Calculated properties

Task: estimate the DFT-r2SCAN result for the (010) surface of TiV4Cr in C2/m (film 10.4 angstroms in thickness).
Answer: workfunction 4.63 eV

Q: What does DFT-r2SCAN give for the (10-10) surface of Ti3Nb3Ge2Si in P-62m (5.9 Å film)?
A: The workfunction is 3.93 eV.

Q: What does DFT-r2SCAN give for the (100) surface of PtNi4Cu4 in I4/mmm (film 11.4 angstroms in thickness) (remark: doubtful: a missing or small moment may come from starting with too little spin, or none)?
A: The workfunction is 4.44 eV.

Task: estimate the GAM result for the (11-20) surface of TaRuGe in P-6m2 (film 10.6 angstroms in thickness).
Answer: workfunction 4.35 eV

Q: What does DFT-PBEsol give for the (100) surface of La2Cr2CSi2 in I4/mmm (film 9.9 angstroms in thickness)?
A: The workfunction is 3.16 eV.

Task: estimate the WC result for the (10-10) surface of HfZr2Ru3 in P-3m1 (film 3.9 angstroms in thickness).
Answer: workfunction 3.30 eV

Task: estimate the DFT-r2SCAN result for the (110) surface of UAs in Pm-3m (14.6 Å film).
Answer: workfunction 3.72 eV

Task: estimate the DFT-HSE06 result for the (10-10) surface of LuCuIn in P-62m (film 18.9 angstroms in thickness).
Answer: workfunction 3.58 eV